First-principles data

Within optB88-vdW, the (110) surface of Ti3Se4 (C2/m) (13.3 Å film) is found to have a density of states N(E) averaged over approximately E_F ± 0.2 eV of 0.828 states/eV per atom.
a (110)-oriented Ga₂GeS surface (I-42d, tetragonal) (11.9 Å film) was studied in MACE-MPA-0+D3(BJ) (machine-learned potential), where its surface energy γ equals 0.69 J/m2.
ReBaF₆ (R-3m, rhombohedral) was studied in DFT (PBEsol), where its formation energy equals -2.78 eV/atom.
TiNb2V (F-43m) was studied in PBEsol+SOC, where its theoretical energy gap equals 0.00 eV.
a (100)-oriented TaZr₂Si₂ surface (P4/mbm, tetragonal) (10.2 Å film) was studied in vdW-DF-C09, where its density of states N(E) averaged over approximately E_F ± 0.2 eV equals 0.899 states/eV per atom.
a (010)-oriented Ba₂Se₃ surface (P-1, triclinic) (14.7 Å film) was studied in PET-OMat-S+D3(BJ) (machine-learned potential), where its surface energy γ equals 0.56 J/m2.
Within DFT (PBEsol), a (0001)-oriented W₃Ta₂ surface (R-3m, rhombohedral) (13.9 Å film) is found to have a surface energy γ of 4.23 J/m2.
a (100)-oriented Co₅Cr surface (C2/m, monoclinic) (3.7 Å film) was studied in PBEsol+SOC (remark: doubtful), where its vacuum work function equals 4.63 eV.